DFT results

According to PBEsol, rhombohedral In2O3 has a calculated bandgap energy of 1.2 eV. Experimentally, In2O3 (R-3c) has an optical gap of 3.7 eV (corundum (α)).
According to PBEsol, In3GaAl2Sb6 in Cm (-2.4% uniaxial strain along [100]) has an average volume per atom of 31 Å³ per atom.
At the LDA level, tetragonal Ti2AgAl in P4/mmm, no. 123 (in the Ti2RuAl lattice) shows an electronic density of states near the Fermi level (within about 0.2 eV) of 1.189 states/eV per atom and an average Fermi velocity of 1.736 10⁵ m/s.
At the PET-MAD-S 1.6+D3(BJ) (machine-learned potential) level, rhombohedral ordered Mg0.4Zn0.6S0.8Se0.2 in R3m, no. 160 shows a lowest Γ-point phonon frequency excluding acoustic modes (imaginary reported as negative) of 39.47 1/cm.
According to PBE, In6PAs4Sb in P3m1 (+1.2% uniaxial strain along [0001]) has a mean transverse strain ε_trans of -0.261 %.
According to PET-OMat-S (machine-learned potential), Ba2ZrTiO6 in P4/mmm has an average volume per atom of 14 Å³ per atom.
According to HSE06@PBE, tetragonal ZrSe2 in P42/nmc, no. 137 (at 2 GPa) has a calculated bandgap energy of 1.3 eV. In the lab, ZrSe2 (1T, P-3m1) at ambient pressure shows a band gap of 1.1 eV.
At the PBEsol level, rhombohedral Au2BiCl in R3m, no. 160 shows a ΔEf of 0.1 eV per atom.